wurtzite CdS (space group P63mc) | vdW-DF-cx | electron band mass: 0.12 m₀ [expt.: electron mass 0.2 m_e (at Γ)]
MgAl2O4 spinel (space group Fd-3m), at 4.5 GPa | GLLB-SC | theoretical smallest valence-to-conduction band gap at the same k-point: 9.202 eV
Heusler MgNi2In | PBEsol | ρ_calc: 7.513 g/cm^3 | ⟨dNN⟩: 2.641 Å | cell parameter a: 6.098 Å | average distance from the Ni site to its 8 nearest neighbors: 2.641 Å [expt.: a = 6.167 Å (Cu2MnAl type)]
ZrAl (space group P4/mmm, #123) | PBEsol | bulk modulus B: 111 GPa